1. rhombohedral Al2O3(01-12) with a tetragonal MgF2(100) overlayer: r²SCAN+rVV10 with HSE06 band edges hole barrier from MgF2 into Al2O3 -2.38 eV, electron barrier from Al2O3 into MgF2 -0.940 eV
2. monoclinic GdNbO4(010) with an orthorhombic Ca3Ti2O7(110) overlayer: r²SCAN+rVV10 work of separation 1.14 J/m2, shortest interatomic distance across the interface 2.20 Å
3. InOBr on In2Se3-tet: r²SCAN+rVV10 with HSE06 band edges (remark: this method failed a lab check: barrier for holes) hole barrier from In2Se3-tet into InOBr 2.45 eV
4. orthorhombic SrCO3(101) with a cubic C(100) overlayer: r²SCAN+rVV10 work of separation 0.345 J/m2, shortest interatomic distance across the interface 2.84 Å, interfacial dipole 0.174 eV
5. orthorhombic LiC(011) with a cubic Al(100) overlayer, coincidence cell 4: r²SCAN+rVV10 shortest interatomic distance across the interface 2.01 Å, interfacial dipole 1.99 eV
6. Fdd2 Sr3As4(110) on Pnnm FeAs2(101), fit 2: r²SCAN+rVV10 with HSE06 band edges hole barrier from Sr3As4 into FeAs2 -0.155 eV, electron barrier from FeAs2 into Sr3As4 -0.348 eV
7. cubic Au(110) on top of orthorhombic As2SO6(001): r²SCAN+rVV10 with HSE06 band edges (remark: this method failed a lab check: a barrier's change between two metals on one substrate) Φ_Bn 2.32 eV, Φ_Bp 3.40 eV
8. AlBe on an a-Al2O3 substrate: r²SCAN with HSE06 band edges (remark: a learned potential made the glass; doubtful) Φ_Bp 4.77 eV
9. orthorhombic Sr2GeSe4(010) with a cubic RuAl(110) overlayer: r²SCAN+rVV10 (remark: this method failed a lab check: work of separation) work of separation 1.43 J/m2
10. rhombohedral Ga2O3(0001) with a rhombohedral IrF3(0001) overlayer, coincidence cell 2: r²SCAN+rVV10 work of separation 2.28 J/m2, shortest interatomic distance across the interface 1.90 Å, interfacial dipole 2.21 eV
11. W/AlP(001) interface: r²SCAN with HSE06 band edges (remark: this method failed a lab check: a barrier's change between two contacts on one III–V crystal; this method failed a lab check: a barrier's change between two nitrides or other such compounds on Si or Ge) Φ_Bn 0.575 eV, Φ_Bp 1.68 eV
12. SrGe/SiGe(100) interface: r²SCAN with HSE06 band edges Φ_Bn 0.881 eV, Φ_Bp 0.153 eV
13. orthorhombic Ge2ON2(110) with a cubic Ni3Ge(110) overlayer: r²SCAN+rVV10 shortest interatomic distance across the interface 1.82 Å, interfacial dipole -1.38 eV
14. orthorhombic VB(010) on top of cubic SrN2O6(100): r²SCAN+rVV10 with HSE06 band edges (remark: this method failed a lab check: a barrier's change between two metals on one substrate) Φ_Bn 1.57 eV, Φ_Bp 4.21 eV
15. cubic Au(100) with an orthorhombic Cu2GeTe3(010) overlayer: r²SCAN+rVV10 work of separation 1.12 J/m2, shortest interatomic distance across the interface 2.59 Å, contact potential difference -0.464 eV
16. Pd(111) on top of LaScO3(100): r²SCAN+rVV10 interfacial distance 1.95 Å
17. LaSi on an a-ZrO2 substrate: DFT (r2SCAN) (remark: a learned potential made the glass; this method failed a lab check: effective work function on HfO₂) effective work function (EWF) 3.54 eV
18. cubic Co2MnSi(111) with a tetragonal In(101) overlayer: r²SCAN+rVV10 work of separation 2.83 J/m2, shortest interatomic distance across the interface 2.52 Å, contact potential difference -0.00986 eV
19. cubic BaSnO3(100) with a tetragonal PrOBr(001) overlayer: r²SCAN+rVV10 work of separation 0.457 J/m2, shortest interatomic distance across the interface 2.90 Å, interfacial dipole -1.12 eV
20. P6/mmm YB2(10-11) on Fm-3m HfC(100): r²SCAN+rVV10 work of separation 2.17 J/m2, shortest interatomic distance across the interface 1.67 Å, contact potential difference -0.910 eV
21. Fm-3m Pt(100) on I4/mmm Ca2ZnN2(001): r²SCAN+rVV10 shortest interatomic distance across the interface 2.06 Å, interfacial dipole 3.93 eV
22. Au3Sn on an a-Al2O3 substrate: r²SCAN with HSE06 band edges (remark: a learned potential made the glass; doubtful) Φ_Bp 3.82 eV
23. cubic LaTe(100) on top of orthorhombic AlInN2(010) [wurtzite (10-10)]: r²SCAN+rVV10 with HSE06 band edges (remark: this method failed a lab check: a barrier's change between two metals on one substrate) Φ_Bn 0.681 eV, Φ_Bp 1.83 eV
24. TiO2(100) (P4_2/mnm) with a cubic ScN(100) overlayer: r²SCAN+rVV10 work of separation 0.558 J/m2, shortest interatomic distance across the interface 2.34 Å, interfacial dipole -1.22 eV